Simulation summary

| crystal | system | theory | remark | segregation energy of Ca from the film's middle, negative if favorable [eV per Ca] |
|---|---|---|---|---|
| a free-standing (001) film of 6 cation layers cut from monoclinic (P21/c) Hf0.5Zr0.5O2 | Hf and Zr in alternate planes, 2×1 cell, bare, doped with 1 Ca for Hf and 1 O vacancy per 53 Å² cell, dopants in the outermost cation layer at the face with the lower vacuum level before doping | r2SCAN+rVV10 | this method missed its lab check | -2.021 |